Crystal & Symmetry & System & Method & Remark & Result \\
\hline
Sr2Te3 & #2 & - & r²SCAN & - & mean atomic volume 38.0 Å^3/atom \\
C20H8Cl4N2 & #14 & - & rVV10 & without LO-TO splitting & ω_max(Γ) 3138 1/cm \\
Fe2MgMnN & #123 & - & r²SCAN & doubtful: it relaxed to a cell whose proportions differ from the given one's by over 8% & total magnetic moment per atom 1.63 Bohr magnetons per atom \\
Mg5Se4Te & #87 & - & PET-OMAD-S+D3(BJ) (machine-learned potential) & - & Hill-averaged shear modulus G_H 43.44 GPa; modulus of elasticity (Hill average) 106.7 GPa; second-order elastic constant C11 131.6 GPa; second-order elastic constant C12 35.87 GPa; second-order elastic constant C13 29.56 GPa; second-order elastic constant C33 135.9 GPa \\
AgAu3Cr2Pd2 & #69 & - & HSE06 & - & speed of sound (longitudinal, polycrystalline) 3.806 km s⁻¹; isotropic aggregate V_S 1.857 km s⁻¹; θ_D^el 244.4 K \\
Li2MgS4Sn & #111 & - & PBEsol & - & softest optical mode frequency at q = 0 (negative if unstable) 97.47 1/cm \\
Ba2PdRhSn4 & #38 & at p = 3 GPa & PET-OMat-S (machine-learned potential) & - & mean atomic volume 26.4 Å^3/atom \\
Ag3Cu3Sn2 & #160 & - & TPSS & doubtful: it includes the strain energy of another functional's geometry & ΔE_f 0.04 eV/atom \\